First-principles data

Q: What does DFT (r2SCAN) give for Mg3B5C in Amm2?
A: The net magnetic moment is 0.00 μB per atom.

Task: estimate the DFT (r2SCAN) result for Hg3CuPd5 in Cmmm, orthorhombic.
Answer: net magnetic moment 0.00 μB per atom

Q: What does DFT (r2SCAN) give for rock-salt MgPo?
A: The net magnetic moment is 0.00 μB per atom.

Q: What does DFT (r2SCAN) give for Co4TaHf in F-43m, cubic?
A: The net magnetic moment is 0.80 μB per atom.

Task: estimate the DFT (r2SCAN) result for Sn3SbO8 in Immm.
Answer: net magnetic moment 0.00 μB per atom

Task: estimate the hybrid DFT (HSE06) result for Ba2Te7O16 in C2, monoclinic.
Answer: net magnetic moment 0.00 μB per atom

Task: estimate the r2SCAN+rVV10 result for TaOBr3 in C2/m, monoclinic.
Answer: net magnetic moment 0.00 μB per atom

Q: What does r2SCAN+rVV10 give for Na3Ca4(PO4)3(TeO3) in P63?
A: The net magnetic moment is 0.00 μB per atom.

Q: What does r2SCAN+rVV10 give for TaAuCu2Te4 in P-42m, tetragonal?
A: The net magnetic moment is 0.00 μB per atom.

Task: estimate the hybrid DFT (HSE06) result for MgK2S2 in Ibam, orthorhombic.
Answer: net magnetic moment 0.00 μB per atom

Q: What does DFT (r2SCAN) give for IrPO4 in Imma?
A: The net magnetic moment is 0.00 μB per atom.

Task: estimate the DFT (r2SCAN) result for LaHTe in P-6m2.
Answer: net magnetic moment 0.00 μB per atom

Task: estimate the DFT (r2SCAN) result for NbLiTe2 in P63/mmc, hexagonal.
Answer: net magnetic moment 0.00 μB per atom

Q: What does r2SCAN+rVV10 give for Ge5P12S5 in Pm, monoclinic?
A: The net magnetic moment is 0.00 μB per atom.

Q: What does hybrid DFT (HSE06) give for Ge2Po3O10 in P-1, triclinic?
A: The net magnetic moment is 0.00 μB per atom.

Task: estimate the r2SCAN+rVV10 result for TaCu3Te3S in R3m, rhombohedral.
Answer: net magnetic moment 0.00 μB per atom

Q: What does optB86b-vdW give for Pt2Re in P-3m1, trigonal?
A: The net magnetic moment is 0.00 μB per atom.

Q: What does hybrid DFT (HSE06) give for AlAgGe2P4 in I-42m, tetragonal?
A: The net magnetic moment is 0.00 μB per atom.

Q: What does DFT (r2SCAN) give for Ti2AuGdO6 in Pmc21, orthorhombic?
A: The net magnetic moment is 0.00 μB per atom.

Task: estimate the r2SCAN+rVV10 result for Ta4HfAs5 in R3m, rhombohedral.
Answer: net magnetic moment 0.00 μB per atom

Task: estimate the DFT (r2SCAN) result for GeNb9O9Cl20F in Cm.
Answer: net magnetic moment 0.00 μB per atom

Task: estimate the DFT (r2SCAN) result for CdRh2Se4 in Fd-3m.
Answer: net magnetic moment 0.00 μB per atom

Task: estimate the hybrid DFT (HSE06) result for chalcopyrite GaCuTe2 in I-42d, tetragonal.
Answer: net magnetic moment 0.00 μB per atom

Task: estimate the r2SCAN+D4 result for LaNH2I2 in Cmcm, orthorhombic.
Answer: net magnetic moment 0.00 μB per atom

Task: estimate the r2SCAN+U result for 3R delafossite CuYO2.
Answer: net magnetic moment 0.00 μB per atom

Task: estimate the DFT (r2SCAN) result for CuNiCo6B4 in Pm, monoclinic.
Answer: net magnetic moment 0.00 μB per atom

Q: What does r2SCAN+rVV10 give for Ti2Tl6O6S in Pmmn, orthorhombic?
A: The net magnetic moment is 0.00 μB per atom.

Q: What does DFT (r2SCAN) give for As2Se3 in Cmcm, orthorhombic?
A: The net magnetic moment is 0.00 μB per atom.

Task: estimate the r2SCAN+rVV10 result for Ba3Pd2Cu2 in R-3m.
Answer: net magnetic moment 0.00 μB per atom

Q: What does DFT (r2SCAN) give for CaIn2N2 in R-3m?
A: The net magnetic moment is 0.00 μB per atom.

Task: estimate the hybrid DFT (HSE06) result for ordered Ge0.5Si0.5 in P-6m2, hexagonal.
Answer: net magnetic moment 0.00 μB per atom

Q: What does DFT (r2SCAN) give for Ga2Mg3B10 in P6/mmm, hexagonal?
A: The net magnetic moment is 0.00 μB per atom.